DFT results

compound & symmetry & functional & r2SCAN gap with the coupling [eV] \\
\hline
ordered Mg0.5Zn0.5Se & I-42d, No. 122 & r²SCAN+SOC & 2.52 \\